DFT results

the beryllium oxide BeO in R3m was studied in r2SCAN, where its density equals 3.03 g/cm³, its energy above competing phases equals -2962 meV/atom and its cohesive energy equals 6.30 eV/atom. In the lab, BeO (P63mc) shows a density of 3.01 g/cm³ (theoretical density) and a cohesive energy of 1183.1 kJ/mol (298 K, standard enthalpy of atomisation). Within r2SCAN+rVV10, patronite VS4 is found to have a density of 2.83 g/cm³, an energy above competing phases of -28 meV/atom and a cohesive energy of 4.11 eV/atom. In the lab, it shows a density of 2.8 g/cm³ (monoclinic). the zinc beryllium oxide ZnBe3O4 in I-42m was studied in r2SCAN, where its density equals 4.08 g/cm³, its energy above competing phases equals 82 meV/atom and its cohesive energy equals 5.57 eV/atom. the indium chromium oxide In2Cr3O12 in P2_1/c was studied in r2SCAN, where its density equals 3.57 g/cm³, its energy above competing phases equals -63 meV/atom and its cohesive energy equals 4.69 eV/atom.